Formula; Space group; Method; Calculated least direct gap [eV]
KSiON; Pca21; HSE06; 5.63
orthorhombic Pb4AuCs3; Pmmn; HSE06; 1.12
tetragonal BiKTe2; I4/mcm; HSE06; 1.04
rhombohedral AuLiCl2; R-3m; HSE06; 4.59
triclinic K2Si3S7; P1; r²SCAN; 3.52
monoclinic MnNa2H2O; Cc; HSE06; 3.48
monoclinic ThCu2Sr2Se5; C2/m; HSE06; 1.47
tetragonal HgBr; I4/mmm; HSE06; 3.41